First-principles data

At the r²SCAN level, calcium hafnate (CaHfO3) (R3c, No. 161) shows a strain at the best match to GaN(0001) that keeps its symmetry of 2.1 %, a smallest cell that fits GaN(0001) within 2% of 114 Å², a strain at the best simple match to GaN(0001) that keeps its symmetry of 2.1 % and a strain at the best simple match to GaN(0001) of 2.1 %. At the r²SCAN level, NH4NaLi2Lu3Be2F17 (R3, No. 146) shows a strain at the best match to GaN(0001) that keeps its symmetry of 1.0 %, a smallest cell that fits GaN(0001) within 2% of 26 Å², a strain at the best simple match to GaN(0001) that keeps its symmetry of 1.0 % and a strain at the best simple match to GaN(0001) of 1.0 %. At the r²SCAN level, Cr7Zn2Se3S6 (P-31m, No. 162) shows a strain at the best match to GaN(0001) that keeps its symmetry of 1.4 %, a smallest cell that fits GaN(0001) within 2% of 35 Å², a strain at the best simple match to GaN(0001) that keeps its symmetry of 1.4 % and a strain at the best simple match to GaN(0001) of 1.4 %. At the r²SCAN level, NH4Lu2Be2F11 (P6_3, No. 173) shows a strain at the best match to GaN(0001) that keeps its symmetry of 3.7 %, a smallest cell that fits GaN(0001) within 2% of 114 Å², a strain at the best simple match to GaN(0001) that keeps its symmetry of 3.7 % and a strain at the best simple match to GaN(0001) of 3.7 %.